{"formula": "clean W(110)", "case": "surface W atom (bonded to 10 W, and to O of the adsorbate; level with the adsorbate-free surface's top heavy atom; one of 6 alike) beside reacted RuO4 (split into Ru (on W) and 4 × O (on W)), 0.88 nm⁻² coverage", "xc": "PBEsol ΔSCF on r2SCAN+rVV10 geometries", "remark": "its lab check passed, but had no case like this; other products may be lower", "binding energy of the W 4f7/2 photoemission line (zero at the Fermi level, calibrated using one measured line) [eV]": 31.26, "W 4f7/2 BE shift from the substrate signal [eV]": -0.13}